Computed values

* orthorhombic InBF4 (Pnma): r2SCAN+rVV10 modulus of rigidity 5 GPa, Young's modulus 15 GPa
* trigonal CaSc35Sb18P18 (P3m1): r²SCAN modulus of rigidity 50 GPa, Young's modulus 125 GPa